First-principles data

AM05 predicts that La2Ru4ZnGe3 [P-4m2, No. 115] has a density of states within about 0.2 eV of the Fermi level of 0.468 states/eV per atom.
r2SCAN+rVV10 gives Nb2Pd [Fmmm, No. 69] (+1% biaxial strain in the (100) plane) a density of states within about 0.2 eV of the Fermi level of 0.696 states/eV per atom, a mean Fermi velocity of 5.271 10⁵ m/s, an energy relative to the unstrained cell of 1.838 meV/atom and a mean in-plane stress, positive in tension of 1.776 GPa.
MS-PBEl predicts that V4WRu [Cmmm] (-3% biaxial strain in the (001) plane) has a density of states within about 0.2 eV of the Fermi level of 0.495 states/eV per atom.
DFT (LDA) gives Nb2IrPt5 [I4/mmm, No. 139] a density of states within about 0.2 eV of the Fermi level of 0.986 states/eV per atom.
vdW-DF2 gives La2GaAl2Ge [P-6m2] a density of states within about 0.2 eV of the Fermi level of 0.457 states/eV per atom.
DFT-HSE06 predicts that delta-AuSn (+1% uniaxial strain along [11-20]) has a density of states within about 0.2 eV of the Fermi level of 0.305 states/eV per atom and a mean Fermi velocity of 12.59 10⁵ m/s.
PBEsol+SOC predicts that Ag2CuZn [C2/m, No. 12] has a density of states within about 0.2 eV of the Fermi level of 0.263 states/eV per atom.
rVV10 predicts that Re3Se4Te2 [P-3m1, No. 164] has a density of states within about 0.2 eV of the Fermi level of 1.019 states/eV per atom.
DFT-r2SCAN gives Au3Ga2B [Pmm2, No. 25] a density of states within about 0.2 eV of the Fermi level of 0.281 states/eV per atom, a Drude plasma energy (mean over directions) of 6.045 eV and a resistivity times mean free path, ρλ (mean over directions) of 13.17 10⁻¹⁶ Ω m².
BEEF-vdW predicts that L12 Pt3Sn has a density of states within about 0.2 eV of the Fermi level of 0.312 states/eV per atom and a mean Fermi velocity of 2.840 10⁵ m/s.
AM05 predicts that Mn3CrRu4 [Im-3m, No. 229] has a density of states within about 0.2 eV of the Fermi level of 0.863 states/eV per atom, a spin polarisation near the Fermi level of 42.58 % and a largest spin moment on one atom of 2.918 μB.
Experiment gives unstrained Pd (Fm-3m) a plasma energy of 6.5 eV (crystalline, Drude range up to 0.16 eV, damping 0.16 eV, optical), a plasma energy of 6.5 eV (crystalline, Drude fit) and a plasma energy of 5.5 eV. DFT-PBEsol gives fcc Pd (+1.6% uniaxial strain along [111]) a density of states within about 0.2 eV of the Fermi level of 2.193 states/eV per atom, a mean Fermi velocity of 2.975 10⁵ m/s, a Drude plasma energy (mean over directions) of 7.491 eV, a Drude plasma energy (in the basal plane) of 7.638 eV, a Drude plasma energy (along c) of 7.188 eV and a resistivity times mean free path, ρλ (mean over directions) of 4.104 10⁻¹⁶ Ω m².